* K4AuInSn3 (Cc): DFT-PBE crystal density 4.07 g/cc, energy relative to the most stable decomposition products -22 meV atom⁻¹, E_coh per atom 2.36 eV per atom
* ordered Cs0.5Rb0.5Br (R-3m): r2SCAN+rVV10 crystal density 3.61 g/cc, energy relative to the most stable decomposition products 25 meV atom⁻¹, E_coh per atom 3.14 eV per atom
* Ca2TiO4 (I4/mmm): r2SCAN+rVV10 calculated bandgap energy 2.36 eV
* BaMnZnAs2 (I-4m2): DFT-r2SCAN crystal density 5.82 g/cc, energy relative to the most stable decomposition products 16 meV atom⁻¹, E_coh per atom 3.40 eV per atom
* BaFeI4 (P2_1/m): DFT-r2SCAN crystal density 4.42 g/cc, energy relative to the most stable decomposition products 85 meV atom⁻¹, E_coh per atom 3.11 eV per atom
* GdNbN2 (R-3m): DFT-r2SCAN atomic volume 12.5 Å3/atom
* KVF6 (R-3m): PBE+U magnetic moment per atom 0.00 μ_B/atom
* Cs3AuGe4 (Pmmn): r2SCAN+rVV10 E_form -0.34 eV per atom
* Li4Fe2Ti2O9 (Cmmm): r2SCAN+U crystal density 3.76 g/cc, energy relative to the most stable decomposition products 56 meV atom⁻¹
* RbBi2F7 (C2/m): r2SCAN+rVV10 crystal density 6.33 g/cc, energy relative to the most stable decomposition products 50 meV atom⁻¹, E_coh per atom 3.93 eV per atom
* Lu3BO6 (Cmc2_1): r2SCAN+rVV10 crystal density 9.25 g/cc, energy relative to the most stable decomposition products 59 meV atom⁻¹, E_coh per atom 7.31 eV per atom
* NaFeO3 (R-3): DFT-r2SCAN crystal density 3.87 g/cc, E_coh per atom 4.35 eV per atom